First-principles data

At the r²SCAN+rVV10 level, a (011)-oriented Sb2S6O21 surface (P-1) (2 O termination above O) shows a calculated surface band gap of 4.12 eV.
At the r²SCAN+rVV10 level, a (001)-oriented InSiSe3 surface (C2/m) (Se termination above Si) shows a calculated surface band gap of 0.92 eV.
According to r²SCAN+U+rVV10, the (010) surface of K2CoCl4 (P21/c) (ending in Cl over KCl) has a calculated surface band gap of 3.29 eV.
At the r²SCAN+U level, the (010) surface of BaCrF5 (P212121) (ending in half a plane of F over BaCrF, F, half a plane of F and F) shows a calculated surface band gap of 2.64 eV.
At the r²SCAN+U level, the (010) surface of Sr4FeSbO8 (Cmmm) (ending in 2 O over 2 Sr) shows a calculated surface band gap of 2.32 eV.
According to DFT-r2SCAN, the (100) surface of anhydrite (CaSO4) (Cmcm) (ending in O over CaSO2) has a calculated surface band gap of 6.49 eV.
At the DFT-r2SCAN level, a (001)-oriented Rb2Pt(CN)4 surface (Imma) (2 N termination above half a plane of Rb and 2 C) shows a calculated surface band gap of 2.08 eV.
According to r²SCAN+rVV10, a (010)-oriented Cu2HgSiTe2Se2 surface (Fmm2) (half a plane of Cu termination above Te) has a calculated surface band gap of 0.12 eV.
According to DFT-r2SCAN, the (010) surface of AgCuS (Pnma) (ending in AgCuS over AgCuS) has a calculated surface band gap of 0.65 eV.
According to DFT-r2SCAN, a (010)-oriented LaBN2 surface (P-1) (N termination above B) has a calculated surface band gap of 1.42 eV.
According to DFT-r2SCAN, the (101) surface plane of itsiite (Ba2CaSi4B2O14) (SiO termination above O) has a calculated surface band gap of 2.83 eV.
At the DFT-r2SCAN level, a (110)-oriented BaAl2Si3O4N4 surface (Cmc2_1) (Ba termination above N) shows a calculated surface band gap of 3.05 eV.
According to r²SCAN+rVV10, a (100)-oriented C8H9CoNO6 surface (P-1) (H (out of CH) termination above O, H, H, O, H, HN, O, CoH, C (out of CH) and HO) has a calculated surface band gap of 1.69 eV.
According to r²SCAN+rVV10, a (10-1)-oriented SrAgBiSe3 surface (P2_1/m) (Sr termination above Se) has a calculated surface band gap of 1.19 eV.
At the DFT-r2SCAN level, a (001)-oriented SrAu2P4 surface (Fddd) (half a plane of Sr termination above AuP2) shows a calculated surface band gap of 0.05 eV.
At the r²SCAN+U level, the (110) surface of CaMnP2O7 (P-1) (ending in 2 O over Mn) shows a calculated surface band gap of 4.45 eV.